Task: estimate the r²SCAN+rVV10 result for the etch step (*F)(*PF)GaF2 → the surface without it + GaF3(g) (GaF3 leaving; once the site has reacted with 3 F2) on bare GaP(110) surface (cell area 1.25 nm²) (remark: it's only for a move to another site; the saddle may be that of another motion).
Answer: qTS(P) of the reacting atom (Bader) 0.31 e and qTS(F) of the reacting atom (Bader) -0.77 e